Computed values

According to PBEsol on HSE06 geometries, Sc on Si's site next to a vacancy of C in 4H-SiC (P63mc) (4H polytype, charge -2, spin 1/2, on the hexagonal site of C and the quasi-cubic site of Si, about Cs symmetry, nucleus: C with 4 Si at 1.85 to 1.90 Å, 3.58 Å from the atom with the most spin, mean of 2 alike) has an isotropic ¹³C hyperfine coupling constant of 8.62 MHz, a dipolar ¹³C hyperfine coupling constant T (A∥ = a_iso + 2T) of 1.86 MHz and a net unpaired spin inside the atomic Voronoi polyhedron of 0.018 electrons.